First-principles data

formula & space group & case & theory & electron affinity [eV] \\
\hline
Ti2O(PO4)2 & P-1 & (101) surface plane, O-terminated, with O, P, 2 O, OP and 2 O beneath, from the bulk band edges & HSE06 & 6.69 \\